Fe3NiP2 (space group Amm2)
functional: DFT-r2SCAN
shear modulus: 95 GPa
modulus of elasticity in tension: 242 GPa